Simulation summary

| compound | space group | system | theory | remark | result |
|---|---|---|---|---|---|
| bare Ru(0001) | - | gain peak (mostly the C-H stretch of CH3 bonded to N; the highest in wavenumber of 4 such) in the infrared difference spectrum (after less before, reacting groups only, field normal to the surface, 20 cm-1 line width) of the step Ta(NMe2)5 → Ta(NMe2)4* + NMe2*, 1.0 nm² cell | r²SCAN+rVV10 | not checked against measurements; the product may have lower forms | infrared intensity gained (per cell, as that of one line of the same height) 6.4 km/mol |
| interstitial H near the interface of Al2O3 on Si(001) | - | 1.0 Å into the amorphous Al2O3 from interface 2, the lower (001) face of Si against Al2O3, bonded to 1 O at charge +1, bonded to 1 Si at charge -1 | r2SCAN | one site in one model; one charge is only metastable; the glass itself may hold the carrier; its rebonding leaves an atom further out short of a bond; the same calculation in HSE06 missed its lab check | transition level above valence band of Si (+1/0) 1.75 eV |
| (110)-oriented silicon in which every top surface atom carries one H atom | - | etch step (*Si)SiH3 + *Si-H → *Si-*Si + SiH4(g) (SiH4 leaving, with a neighbour's H; once the site has reacted with 2 H2), lateral cell size: 1.25 nm² | r²SCAN+rVV10 | the saddle covers only part of the step | Si-H distance at the transition state (a bond that the reaction forms) 1.57 Å; Si-H distance at the transition state (a bond that the reaction breaks) 1.74 Å; Si-Si distance at the transition state (a bond that the reaction breaks) 4.47 Å |
| Ga-doped MgZnO₂ (Pmc2₁) with 3.12% of the Mg sites replaced by Ga (6.6×10²⁰ cm⁻³) | - | ordered alloy, periodic dopants in charge state q = 0, undoped lattice parameters from r2SCAN, w/o SOC | LAK on r²SCAN geometries | not checked against measurements | Fermi level above the conduction band edge (undoped host with as many electrons in jellium) 0.741 eV |
| monoclinic hafnium dioxide | P2₁/c, #14 | Ca substituting for Hf complexed with interstitial H (Ca_Hf–Hᵢ), charge 0, spin 1/2, about C1 symmetry, nucleus: Ca with 1 H at 2.18 Å and 7 O at 2.21 to 2.48 Å, part of the defect, 2.48 Å from the atom with the most spin | PBEsol on HSE06 geometries | this charge is never the stable one; the sign means little, as η is near 1 | quadrupole coupling eQVzz/h of ⁴³Ca -1.17 MHz |
| hexagonal palladium silicide | P6̄2m, #189 | freestanding 1.25 nm thick membrane with (0001) surface orientation, made, 7 atomic layers, both surfaces Pd/Si-terminated and cleaved 1.75 Å above the next Pd/Si layer | PBEsol on rescaled r²SCAN geometries | this method missed its lab check on elements' work functions | work function 4.55 eV |
| pristine Rh(111) | - | ordered monolayer of the thiol C12H23F3S (R-SH → RS* + ½ H2, R = 12,12,12-trifluorododecyl), 2-molecule cell, 4.6 molecules/nm² | optB88-vdW on rev-vdW-DF2 geometries | not checked against measurements; noisy by about 0.05 eV | work function of the uncoated surface 5.47 eV |
| wurtzite aluminum nitride | - | B substituting for Al complexed with Ga substituting for Al (BAl–GaAl), charge +1, C1 symmetry, local vibrational mode: the 2nd highest of 2 | HSE06 at r²SCAN's lattice | - | harmonic wavenumber 984 cm-1 |
| the reaction HCl* + O* → OH* + Cl* on Si/Ti-terminated Ti5Si3(0001) | - | - | harmonic transition-state theory on rev-vdW-DF2 | this method missed its lab check on barriers; the program warned about an electronic state | log10 of the backward rate constant in s⁻¹ (300 °C, per site at unit coverages) 1.0 |
| tin-doped wurtzite ZnO (2.08% of the cation sites) with 2.08% compensating cation vacancies | - | σ = 0, monodomain, single SQS configuration, Zn₄₆SnO₄₈ | PBEsol | the same calculation in r2SCAN+rVV10 missed its lab check; the gap is narrow, which makes responses unsure | piezoelectric constant d33 13.8 pm/V; piezoelectric constant d31 -6.2 pm/V; piezoelectric constant d15 -13.1 pm/V; piezoelectric constant d33,f of a clamped film (along c) 7.27 pm/V |
| a layer of atomic N on the Si-terminated MnP-type RhSi(011) surface | - | axes b < a < c, 10.1 N atoms/nm² | r²SCAN+rVV10 on rescaled rev-vdW-DF2 geometries | the same calculation in rev-vdW-DF2 missed its lab check on pure metals; metastable, as a structure with a displaced host atom lies over 1 eV lower | mean adsorption energy per N atom (N taken from gaseous NH3 minus 3/2 H2, negative if exothermic) 1.43 eV |
| amorphous oxide of In and Ga in the atomic ratio 2:1 | - | O atom (bonded to 3 In and 1 Ga; 3.63 Å from the defect) at interstitial H (charge -1; as a hydroxyl; nearest metals Ga at 2.4 Å, In at 2.7 Å, In at 2.8 Å, Ga at 2.8 Å and In at 3.0 Å) | r2SCAN | not checked against measurements; a learned potential made the glass; it may ionize in a larger cell; metals trap two of the electrons, and in HSE06 such forms are almost never as stable as charge +1; without the cell's charged background, about 0.2 eV higher per unit of positive charge; with the core hole its sign may differ | initial-state O 1s binding-energy shift (relative to its element's mean in the defect-free film) 0.07 eV; initial-state O 1s binding-energy shift (relative to the same atom without the defect) -0.11 eV |
| (101) surface of α-cristobalite SiO₂ with 4.9 Q³ silanols/nm² | - | band of the bend of CH bonded to two C and Ir (mixed with the rock of CH2 bonded to two C; the 8th highest in wavenumber of 8 such; one mode per cell) at the reacting site after the step O-H* + Ir(EtCp)(cod) → O-Ir(cod)* + EtCpH (cod = 1,5-cyclooctadiene), slab model with a cell area of 1.6 nm² | r²SCAN+rVV10 | the product may have lower forms | share of the named motion in the band 40 % |
| silicon-rich hydrogenated amorphous silicon nitride (SiN:H) with 13% H (modelled as Si52N56H16) | - | one He atom, at one cell's bottleneck, in a ring of 4 Si and 4 N atoms, centred 1.87 Å from the nearest atom of the undisturbed glass, closest contact He to N 2.01 Å | r²SCAN on r²SCAN+rVV10 geometries | not checked against measurements; the glass is a bond-switching model | barrier to permeation (highest point of the easiest path through the glass, relative to the free gas) 2.11 eV; barrier to diffusion (highest point of the easiest path through the glass, relative to the lowest site) 2.10 eV |
| perovskite-type CaTiO₃ in which sodium replaces 2 of the calcium atoms and tantalum replaces 2 of the titanium atoms in 8 formula units | - | stress-free P1 structure, one SQS configuration, axes of the pseudocubic cell with a ≤ b ≤ c | LDA | the same calculation in r2SCAN+rVV10 missed its lab check; the perovskite cell's tilts and polarity may come from its cation order; the cell is polar, so this may be a frozen ferroelectric's response | soft-mode frequency along a 81 cm-1; soft-mode frequency along b 79 cm-1; soft-mode frequency along c 116 cm-1; soft-mode share of the ionic permittivity along a 0.31; soft-mode share of the ionic permittivity along b 0.31; soft-mode share of the ionic permittivity along c 0.09 |
| the reaction Hf(CH3)(NH2)Cp2* → Hf(NH2)Cp2* + CH3* on Hf/N-terminated HfN(100) | - | - | RPBE//rev-vdW-DF2 | - | activation barrier from the adsorbed reactant 0.60 eV |